First-principles data

| Compound | Symmetry | System | Method | Density of electronic states g(E) within roughly 0.2 eV on either side of the Fermi level [states/eV per atom] | Spin polarisation of the electronic states near the Fermi level [%] | Maximum atom-resolved spin moment [μB] |
|---|---|---|---|---|---|---|
| monoclinic RuCo4 (001) surface | C2/m, #12 | 10.5 Å film | r2SCAN | 0.906 | -33.54 | 2.014 |
| FeB-type manganese monoboride (001) surface | - | 8.2 Å film | PBE | 0.646 | 32.33 | 2.329 |